Calculations on the (001) surface of ordered Rb<sub>0.5</sub>Na<sub>0.5</sub>Li<sub>3</sub>SiO<sub>4</sub> (C2/m) (top layer Rb, then 2 O) with r2SCAN yield an outward displacement of the outermost Rb atoms relative to the slab centre of -0.09 angstrom. Calculations on the (010) surface of AgCsBr<sub>2</sub> (Cmcm) (top layer Br, then Cs) with r2SCAN+rVV10 yield an outward displacement of the outermost Br atoms relative to the slab centre of 0.03 angstrom. Calculations on Ag at infinite dilution in orthorhombic dimolybdenum carbide with r2SCAN (remark: it replaces Mo; with a chemical potential of -0.08 eV for the replaced atom) yield a heat of solution ΔH<sub>sol</sub> from the pure element of 2.69 eV. Calculations on H<sub>i</sub> in columbite-type magnesium metavanadate (Pbcn) (in the growth that favours it most) with r2SCAN with HSE06 band edges yield a formation energy ΔE<sub>f</sub> with the Fermi level at the center of the bandgap of -0.30 eV. Calculations on P on Si's site in CaAlSiO4F (C2/c) with r2SCAN with HSE06 band edges yield a (+/0) defect level above the top of the valence band of 6.03 eV and a donor ionization energy (+/0) of 1.24 eV. Calculations on the (10-10) surface of Rh<sub>6</sub>MgAs<sub>4</sub> (P-6m2) (top layer half a plane of Mg, then 2 Rh and, on the other side, top layer half a plane of Mg, then Rh) with r2SCAN yield a mean specific surface energy of 1.41 J/m2 and a half the trace of the mean surface stress tensor (tensile positive) of 1.4 N/m. With r2SCAN, we obtain for the (110) surface of PdLa (Cmcm) (top layer La, then Pd) a work function of 2.22 eV. With HSE06, we obtain for B on Si's site next to N on O's site in HfSiO4 (I41/amd) (remark: B_Si–N_O(+1) has rearranged away from the named sites) a (3+/+) defect level above the top of the valence band of 1.71 eV, a (3+/+) defect level below the bottom of the conduction band of 5.54 eV, a (+/-) defect level above the top of the valence band of 2.59 eV and a (+/-) defect level below the bottom of the conduction band of 4.65 eV. With HSE06, we obtain for the V<sub>In</sub>–Si<sub>Ga</sub> complex in CuAu-I ordered In<sub>0.5</sub>Ga<sub>0.5</sub>As (an ordered alloy) (remark: Si_Ga–v_In can rearrange into a lower defect) a spin magnetic moment in the 0 charge state of 2 μB. Calculations on the (114) surface of D023-Ga<sub>3</sub>Zr (top layer Ga3Zr, then Ga3Zr) with r2SCAN yield a tensile surface stress τ averaged over in-plane directions of 2.4 N/m. Calculations on the (110) surface of Fe<sub>5</sub>Si<sub>3</sub> (Im-3m) (top layer Fe<sub>2</sub>Si<sub>2</sub>, then Fe<sub>3</sub>Si) with r2SCAN yield a work function of 4.52 eV. Calculations on a statistically disordered mixed crystal of Ni<sub>1.5</sub>Nb<sub>1.5</sub>P (I-4) with r2SCAN (remark: The cell didn't keep the structure that is given, since its atoms moved up to 1.6 Å from their sites, so its values are those of a distorted form) yield an atomic volume of 13.8 A^3/atom.